DFT results

[r²SCAN] ZrIr2Zn (Fm-3m), (331) surface: workfunction = 4.35 eV
[r²SCAN] Pt3Pb3Bi4 (P4/m), (112) surface: workfunction = 4.07 eV
[r²SCAN] Hf (P6/mmm), (11-20) surface: workfunction = 4.32 eV [experiment: Hf (hcp, P63/mmc): work function = 3.9 eV (photoemission)]
[r²SCAN] AgSn2Te3 (silver tin telluride) (P4/mmm), (110) surface plane: workfunction = 4.69 eV
[r²SCAN] intermetallic LaIn3 (Pm-3m), (110) surface plane: workfunction = 3.73 eV
[r²SCAN] D022 NbPd3, (111) surface plane: workfunction = 4.47 eV
[r²SCAN] HfMoSi (Pnma), (101) surface: workfunction = 3.85 eV
[r²SCAN] Fe6AlGe (iron aluminum germanide) (P-6m2), (11-20) surface plane: workfunction = 4.13 eV
[r²SCAN] TiW4C5 (titanium tungsten carbide) (P6_3/mmc), (0001) surface plane: workfunction = 3.15 eV
[r²SCAN+rVV10] Sc5AsS4 (Immm), (105) surface: workfunction = 2.95 eV
[r²SCAN] intermetallic Ru3Ir (P6_3/mmc), (20-21) surface plane: workfunction = 5.06 eV
[r²SCAN] intermetallic RuAl2 (P6_222), (0001) surface plane: workfunction = 4.58 eV
[r²SCAN] Nb4Fe5Ni2Si (C2/m), (010) surface: workfunction = 4.16 eV
[r²SCAN] HfRu3Be2Al6 (P6/mmm), (20-21) surface: workfunction = 4.59 eV
[r²SCAN] tetragonal Cr2B, (103) surface plane, spin polarization neglected: workfunction = 4.52 eV [experiment: Cr2B (phase not stated): work function = 2.58 eV (298 K)]
[r²SCAN] intermetallic MgCu3 (Pm-3m), (111) surface plane: workfunction = 4.27 eV
[r²SCAN] intermetallic Fe2IrAl2 (I4/mmm), (103) surface plane: workfunction = 4.35 eV
[r²SCAN] Y3C2 (yttrium carbide) (C2/m), (30-1) surface plane: workfunction = 3.09 eV
[PBEsol] intermetallic Ca2Cu2Ga (Immm), (211) surface plane: workfunction = 3.27 eV
[r²SCAN] intermetallic HfAu (Cmcm), (101) surface plane: workfunction = 4.32 eV
[r²SCAN] Co2CrGe (cobalt chromium germanide) (Fm-3m), (331) surface plane: workfunction = 4.23 eV
[r²SCAN] Ta6CN2 (P-31m), (2-1-11) surface plane: workfunction = 4.61 eV
[r²SCAN] CuAu2Hg2 (Cmmm), (010) surface: workfunction = 4.53 eV
[r²SCAN+rVV10] Zn2GeTe4 (P-3m1), (10-16) surface: workfunction = 5.28 eV